Simulation summary

compound & symmetry & case & functional & remark & result \\
\hline
hydroxylated anatase TiO2(001) (4.7 terminal OH nm⁻²) after exchange of 1.6 OH nm⁻² for F & - & A = 1.28 nm² per surface cell & r2SCAN+rVV10 & a rebuilt layer, which a real surface needn't reach & ΔV_vac relative to the unmodified surface, referenced to the bulk-like potential in the slab interior 0.38 eV \\
Si & Fd-3m & under a constant hydrostatic pressure of 8 GPa, in tension along [100], other stresses relaxed, stress and strain counted from the hydrostatic state & DFT-r2SCAN & - & transverse strain ε⊥ orthogonal to [010] and the load under an applied tensile strain of 15% -3.8 %; transverse strain ε⊥ orthogonal to [010] and the load under an applied tensile strain of 17.5% -4.3 %; transverse strain ε⊥ orthogonal to [010] and the load under an applied tensile strain of 20% -4.7 % \\
a free-standing (011) film of 8 cation layers cut from antipolar orthorhombic (Pbca) ZrO2 & - & indexed on a 10.1 × 5.3 × 5.1 Å cell, bare & r2SCAN+rVV10 & not checked against measurements & layer-averaged bond length for cation layer 1 (layer 1 outermost, both faces averaged) 2.047 angstrom; layer-averaged bond length for cation layer 2 (layer 1 outermost, both faces averaged) 2.146 angstrom; layer-averaged bond length for cation layer 3 (layer 1 outermost, both faces averaged) 2.156 angstrom; layer-averaged bond length for cation layer 4 (layer 1 outermost, both faces averaged) 2.152 angstrom \\
hydrogen-terminated Si(001)-2×1 surface & - & reaction SnCl2(g) + H* → SnHCl2* (insertion in a surface bond) at a surface Ge atom next to Ge, lateral cell size 2.36 nm² & transition-state theory on HSE06-D3(BJ)//r2SCAN+rVV10 with a ωB97M-V cluster correction & not checked against measurements & common logarithm of the rate coefficient in s⁻¹ for reaction from the adsorbed state at T = 800 °C 5.9; common logarithm of the rate coefficient in s⁻¹ for reaction from the adsorbed state at T = 1000 °C 7.0 \\